1. conversion of Rh(CH2CHCH2)* to CH2CHCH2* and Rh* on the oxygen-covered (11.9 atoms/nm²) (111) face of rhodium, 1.01 nm² cell: RPBE//rev-vdW-DF2 (remark: this method puts whole depositions too far uphill; the layer rearranges into a higher form than its reference, and a lower one may exist) ΔE_r (each adsorbed species calculated separately) 1.21 eV
2. IrSi(011) surface reaction cyclo[C(CH2CH3)CH2CH2CH2CH]* → cyclo[C(CH2CH3)CH2CH2CHCH]* + H* (silicon termination, unit cell with b < a < c): optB88-vdW//rev-vdW-DF2 (remark: not checked against measurements) ΔE_r (each adsorbed species calculated separately) -0.08 eV
3. reaction Ni(dmap)* → Ni(CH3N(CH3)CHCH(CH3)O)* + H* on Ni/Si-terminated NiSi(111), dmap: 1-dimethylamino-2-propoxide: rev-vdW-DF2 (remark: this method puts whole depositions too far uphill) ΔE_r (each adsorbed species calculated separately) 0.21 eV
4. the reaction Al(CH3)3I* + MoO2I* → Al(CH3)2I* + MoO2(CH3)I* on Mo(321): RPBE//rev-vdW-DF2 (remark: this method puts whole depositions too far uphill) ΔE_r (each adsorbed species calculated separately) -0.94 eV